Calculated properties

Q: What does ωB97X-D3(BJ) give for the post-reaction complex for the gas-phase ligand metathesis TiF4 + AlCl3 → TiClF3 + AlCl2F (spin multiplicity 1)?
A: The Al–F separation for the bond created by the reaction is 1.78 Å and the Al-F MBO (bond formed on reaction) is 0.67.

Q: What does ωB97X-D3(BJ) give for the post-reaction complex for the gas-phase ligand metathesis InF3 + AlH3 → InHF2 + AlH2F (spin multiplicity 1)?
A: The Al–F separation for the bond created by the reaction is 1.66 Å and the Al-F MBO (bond formed on reaction) is 1.09.

Task: estimate the ωB97X-D3(BJ) result for an intermediate of the gas-phase ligand exchange WF6 + AlCl3 → WClF5 + AlCl2F (singlet, with both the old and the new bonds).
Answer: Al–F separation for the bond created by the reaction 1.78 Å and Al-F MBO (bond formed on reaction) 0.65

Q: What does ωB97X-D3(BJ) give for gaseous AlFCl2⁻ (doublet, anion of: dichlorofluoroaluminium)?
A: The Al–F interatomic distance is 1.698 Å, the Al–Cl distance (center to ligand) is 2.201 Å, the θ(Cl–Al–Cl) is 107 degrees and the angle Cl-Al-F is 108 degrees.

Q: What does ωB97X-D3(BJ) give for gaseous AlF3(CO)⁻ (doublet, anion of: carbonyltrifluoroaluminium)?
A: The Al–F distance (center to ligand) is 1.692 Å, the Al–C interatomic distance is 2.037 Å, the smallest angle subtended at aluminum by its carbon and fluorine neighbours is 105 degrees, the widest angle at aluminum between Al–C and Al–F bonds is 114 degrees, the smallest angle between two Al–F bonds at the same Al atom is 110 degrees and the maximum bond angle θ(F-Al-F) is 112 degrees.

Task: estimate the ωB97X-D3(BJ) result for the exchange reaction AlF3(g) + Si2H6(g) → AlHF2(g) + SiH3SiH2F(g).
Answer: first reactant's reacting Al–F bond length 1.64 Å, Mayer bond order of the first reactant's reacting aluminum–fluorine bond 1.15, Hirshfeld charge q_Al in reactant 1 0.86 e, length of the reacting Si–H bond in the second reactant 1.49 Å, MBO(Si–H) for the reacting bond in the second reactant 0.95 and second reactant's Hirshfeld charge on the reaction-site silicon atom 0.2 e

Q: What does ωB97X-D3(BJ) give for an intermediate of the gas-phase ligand exchange RhF6 + Al(CH3)3 → Rh(CH3)F5 + Al(CH3)2F (quartet, whose only reacting bonds are the old Rh-F and the new Al-F)?
A: The Al–F separation for the bond created by the reaction is 1.88 Å and the Al-F MBO (bond formed on reaction) is 0.48.

Q: What does ωB97X-D3(BJ) give for the pre-reaction complex of the gas-phase ligand exchange AlF3 + SiH3N(CH3)2 → Al(N(CH3)2)F2 + SiH3F (spin multiplicity 1)?
A: The distance between the Al and F atoms whose bond is broken in the reaction is 1.67 Å, the Al-F MBO (bond broken on reaction) is 1.04, the distance between the Si and N atoms whose bond is broken in the reaction is 1.80 Å, the Si-N MBO (bond broken on reaction) is 0.89, the Al–N separation for the bond created by the reaction is 1.98 Å and the Al-N MBO (bond formed on reaction) is 0.59.

Task: estimate the B3LYP-D4/C-PCM result for the second transition state in the aqueous cleavage of the Al-F bond of AlF2(H2O)3-F by F⁻ (3 further explicit waters, etchant at 1 mol/L, a path on which the metal first binds the new group; at this point: Al-F breaks).
Answer: r(Al–F_leaving) 2.756 Å and magnitude of the imaginary frequency ν‡ 104 cm-1

Task: estimate the ωB97X-V result for the product complex of the gas-phase ligand exchange MoOF4 + AlH3 → MoH(O)F3 + AlH2F (singlet).
Answer: Al–F separation for the bond created by the reaction 1.65 Å and Al-F MBO (bond formed on reaction) 1.11

Task: estimate the ωB97X-D3(BJ) result for the encounter complex for gas-phase conversion of RuF5 and AlCl3 into RuClF4 and AlCl2F by ligand exchange (quartet state) (remark: spin-contaminated).
Answer: Al–F separation for the bond created by the reaction 1.76 Å and Al-F MBO (bond formed on reaction) 0.69

Q: What does ωB97X-D3(BJ) give for an intermediate formed when TiF4 undergoes gas-phase ligand exchange with AlH3 to yield TiHF3 and AlH2F (total spin 0, having both the existing and the new bonds)?
A: The Al–F separation for the bond created by the reaction is 1.79 Å and the Al-F MBO (bond formed on reaction) is 0.63.

Q: What does ωB97X-D3(BJ) give for the product complex of the gas-phase ligand exchange MoF5 + AlH3 → MoHF4 + AlH2F (doublet)?
A: The Al–F separation for the bond created by the reaction is 1.65 Å and the Al-F MBO (bond formed on reaction) is 1.11.

Task: estimate the ωB97X-D3(BJ) result for an intermediate formed when TiF4 undergoes gas-phase ligand exchange with Al(CH3)2Cl to yield TiClF3 and Al(CH3)2F (total spin 0, having both the existing and the new bonds).
Answer: Al–F separation for the bond created by the reaction 1.80 Å and Al-F MBO (bond formed on reaction) 0.59

Task: estimate the ωB97X-D3(BJ) result for the product complex of the gas-phase ligand exchange AlF3 + AlCl3 → AlClF2 + AlCl2F (singlet).
Answer: Al–F separation for the bond created by the reaction 1.81 Å and Al-F MBO (bond formed on reaction) 0.62

Task: estimate the ωB97X-D3(BJ) result for the post-reaction complex for the gas-phase ligand metathesis IrF6 + Al(C2H5)3 → Ir(C2H5)F5 + Al(C2H5)2F (quartet state).
Answer: Al–F separation for the bond created by the reaction 1.67 Å and Al-F MBO (bond formed on reaction) 1.07

Q: What does ωB97X-D3(BJ) give for gaseous AlF3(py) (name: trifluoro(pyridine)aluminium)?
A: The Al–F distance (center to ligand) is 1.664 Å, the Al–N interatomic distance is 1.973 Å, the smallest angle between two Al–F bonds at the same Al atom is 115 degrees, the maximum bond angle θ(F-Al-F) is 118 degrees, the smallest angle subtended at aluminum by its fluorine and nitrogen neighbours is 101 degrees and the widest angle at aluminum between Al–F and Al–N bonds is 104 degrees.

Task: estimate the ωB97X-D3(BJ) result for the gas-phase ligand exchange AlF3 + Al(C2H5)3 → Al(C2H5)F2 + Al(C2H5)2F.
Answer: first reactant's reacting Al–F bond length 1.64 Å, Mayer bond order of the first reactant's reacting aluminum–fluorine bond 1.15, Hirshfeld charge q_Al in reactant 1 0.86 e, length of the reacting Al–C bond in the second reactant 1.96 Å, MBO(Al–C) for the reacting bond in the second reactant 1.03 and Hirshfeld charge on Al in the second reactant 0.57 e

Q: What does ωB97X-D3(BJ) give for the encounter complex for gas-phase conversion of WOF4 and Al(CH3)3 into WO(CH3)F3 and Al(CH3)2F by ligand exchange (spin multiplicity 1)?
A: The Al–F separation for the bond created by the reaction is 3.72 Å and the Al-F MBO (bond formed on reaction) is 0.00.

Q: What does ωB97X-D3(BJ) give for an intermediate formed when HfF4 undergoes gas-phase ligand exchange with Al(CH3)3 to yield Hf(CH3)F3 and Al(CH3)2F (total spin 0, having both the existing and the new bonds)?
A: The Al–F separation for the bond created by the reaction is 1.80 Å and the Al-F MBO (bond formed on reaction) is 0.59.

Q: What does ωB97X-D3(BJ) give for gaseous AlF3(SMe2) (name: (dimethyl sulfide)trifluoroaluminium)?
A: The Al–F distance (center to ligand) is 1.669 Å, the Al–S interatomic distance is 2.367 Å, the smallest angle between two Al–F bonds at the same Al atom is 115 degrees, the maximum bond angle θ(F-Al-F) is 119 degrees, the smallest angle subtended at aluminum by its fluorine and sulfur neighbours is 99 degrees and the widest angle at aluminum between Al–F and Al–S bonds is 101 degrees.

Task: estimate the ωB97X-D3(BJ) result for an intermediate formed when MoF6 undergoes gas-phase ligand exchange with Al(CH3)2Cl to yield MoClF5 and Al(CH3)2F (total spin 0, having both the existing and the new bonds).
Answer: Al–F separation for the bond created by the reaction 1.82 Å and Al-F MBO (bond formed on reaction) 0.53

Q: What does ωB97X-D3(BJ) give for the post-reaction complex for the gas-phase ligand metathesis AlF3 + Al(C2H5)3 → Al(C2H5)F2 + Al(C2H5)2F (spin multiplicity 1)?
A: The Al–F separation for the bond created by the reaction is 1.86 Å and the Al-F MBO (bond formed on reaction) is 0.53.

Task: estimate the ωB97X-D3(BJ) result for gaseous AlFCl⁺ (singlet, cation of: chlorofluoroaluminium).
Answer: Al–F interatomic distance 1.596 Å, Al–Cl interatomic distance 1.987 Å and angle Cl-Al-F 180 degrees

Q: What does ωB97X-D3(BJ) give for the gas-phase reaction AlF3 + CH3OH → Al(CH3O)F2 + HF?
A: The first reactant's reacting Al–F bond length is 1.64 Å, the Mayer bond order of the first reactant's reacting aluminum–fluorine bond is 1.15, the Hirshfeld charge q_Al in reactant 1 is 0.86 e, the length of the reacting H–O bond in the second reactant is 0.96 Å and the MBO(H–O) for the reacting bond in the second reactant is 0.98.

Task: estimate the ωB97X-D3(BJ) result for gaseous AlF3⁻ (doublet, anion of: aluminium trifluoride).
Answer: Al–F distance (center to ligand) 1.708 Å and θ(F–Al–F) 109 degrees

Task: estimate the ωB97X-D3(BJ) result for the exchange reaction AlF3(g) + Al(CH3)2Cl(g) → AlClF2(g) + Al(CH3)2F(g).
Answer: first reactant's reacting Al–F bond length 1.64 Å, Mayer bond order of the first reactant's reacting aluminum–fluorine bond 1.15, Hirshfeld charge q_Al in reactant 1 0.86 e, length of the reacting Al–Cl bond in the second reactant 2.11 Å, MBO(Al–Cl) for the reacting bond in the second reactant 1.14 and Hirshfeld charge on Al in the second reactant 0.58 e

Q: What does ωB97X-D3(BJ) give for the exchange reaction PtF6(g) + AlH3(g) → PtHF5(g) + AlH2F(g)?
A: The Al-F bond length in the second product (bond formed by the reaction) is 1.66 Å, the Mayer bond order of the second product's new aluminum–fluorine bond is 1.08 and the Al Hirshfeld charge (product 2) is 0.61 e.

Task: estimate the B3LYP-D4/C-PCM result for the first transition state in the aqueous cleavage of the Al-F bond of AlF2(H2O)3-F by HF (3 further explicit waters, etchant at 1 mol/L, a path on which the metal first binds the new group; at this point: Al-F forms and H transfer).
Answer: r(Al–F_leaving) 1.739 Å, magnitude of the imaginary frequency ν‡ 82 cm-1, internuclear distance of the nascent Al–F bond 2.560 Å and ∠(incoming group···central atom–leaving group) 80 degrees

Task: estimate the ωB97X-D3(BJ) result for the formation of AlF2 and HF from AlF3 and a free H atom via gas-phase abstraction.
Answer: first reactant's reacting Al–F bond length 1.64 Å, Mayer bond order of the first reactant's reacting aluminum–fluorine bond 1.15 and Hirshfeld charge q_Al in reactant 1 0.86 e

Task: estimate the ωB97X-D3(BJ) result for the reactant complex of the gas-phase ligand exchange GaF3 + Al(CH3)2Cl → GaClF2 + Al(CH3)2F (singlet).
Answer: Al–F separation for the bond created by the reaction 1.76 Å and Al-F MBO (bond formed on reaction) 0.73

Q: What does ωB97X-D3(BJ) give for the transition state for the gas-phase ligand-exchange reaction MoO2F2 + AlH3 → MoH(O)2F + AlH2F (2-step reaction in the singlet state, step 2)?
A: The Al–F separation for the bond created by the reaction is 1.72 Å and the Al-F MBO (bond formed on reaction) is 0.80.